DFT results

When Si substituting for C at the Si-core vacancy-type Frank partial dislocation in SiC (silicon carbide) (P6_3mc) (4H polytype, Burgers vector 1/4[0001], line along ⟨11-20⟩, fault plane (0001), lowest core structure found, one defect per 12.3 Å of line) is calculated with r²SCAN (remark: this method missed its lab check in Si; the clean core has a lower form, which was corrected for; the core shifts or is rebuilt, so it depends on the defects' spacing), the segregation energy to the dislocation for charge state 0, sign chosen so that positive means attraction is 4.07 eV.